First-principles data

[r2SCAN] Be3Ni (Fm-3m, #225): density = 4.26 g/cm³, energy above competing phases = 36 meV/atom, cohesive energy = 4.27 eV/atom, states at Fermi level = 0.29 per eV per atom
[r2SCAN] Hf5Ta3W4C12 (C2/m): density = 14.24 g/cm³, energy above competing phases = 50 meV/atom, cohesive energy = 8.11 eV/atom, states at Fermi level = 0.16 per eV per atom
[r2SCAN] NbZrBa2O6 (P-6m2, #187): density = 6.06 g/cm³, energy above competing phases = 109 meV/atom, cohesive energy = 6.57 eV/atom
[r2SCAN] Hf2Si (I4/mcm): density = 11.50 g/cm³, energy above competing phases = -75 meV/atom, cohesive energy = 6.59 eV/atom, states at Fermi level = 0.38 per eV per atom; vs experimental value: density = 11.7 g/cm³ (C16, X-ray density)
[r2SCAN] Th2NaS3 (P-3m1, #164): density = 6.78 g/cm³, energy above competing phases = -16 meV/atom, cohesive energy = 5.63 eV/atom, states at Fermi level = 0.29 per eV per atom
[r2SCAN] Sc3AsSe (P4/nmm, #129): density = 4.78 g/cm³, energy above competing phases = 36 meV/atom, cohesive energy = 4.87 eV/atom, states at Fermi level = 0.61 per eV per atom
[r2SCAN] Sn2Ni3Sb (P6/mmm, #191): density = 8.65 g/cm³, cohesive energy = 3.97 eV/atom, states at Fermi level = 0.638 per eV per atom
[r2SCAN] CaMnAlO4 (Pnma): density = 3.59 g/cm³, energy above competing phases = 65 meV/atom, cohesive energy = 5.74 eV/atom